First-principles data

Compound  Symmetry  System  Functional  Result
RuAl2 intermetallic  I4/mmm  -  DFT (r2SCAN)  calculated E_LUMO − E_HOMO 0.000 eV
As5 Ga8 Sb3  Pmm2  Te_As defect (site 1 of 4), 1 in every 10 substituted  MS-PBEl  calculated E_LUMO − E_HOMO 0.000 eV
Cu2ZnGeTe4  I-42m  Ir substituting for Cu, 1 in 8  hybrid DFT (HSE06)  calculated E_LUMO − E_HOMO 0.000 eV
Ba1 I4 O12 Pd1  P1  Sn_I defect (site 3 of 4), x_Sn = 8.33%  DD-RSH-CAM  calculated E_LUMO − E_HOMO 2.804 eV; total spin moment ms of the cell 1 μB; highest spin moment of any atom 0.494 μB